First-principles data

According to PET-OMat-S (machine-learned potential), hexagonal TaWCo6 (P-6m2) has a shear modulus (VRH average) of 124.1 GPa, an E_VRH of 318.1 GPa, an elastic tensor component C11 of 423.5 GPa, an elastic tensor component C12 of 173.5 GPa, an elastic tensor component C13 of 135.8 GPa and an elastic tensor component C33 of 446.3 GPa.

At the r²SCAN+D3(BJ) level, tetragonal zinc(II) selenide (ZnSe) (P4/nmm) shows a shear modulus (VRH average) of 19.24 GPa, an E_VRH of 46.80 GPa, a relative energy vs. the wurtzite polymorph of 194.3 meV/atom and a VRH Poisson's ratio of 0.216. In the lab, ZnSe (F-43m) shows a shear modulus of 29.1 GPa. In the lab, ZnSe (zinc blende, F-43m) shows a Poisson's ratio of 0.28. In the lab, ZnSe (zincblende, F-43m) shows a Young's modulus of 67 GPa.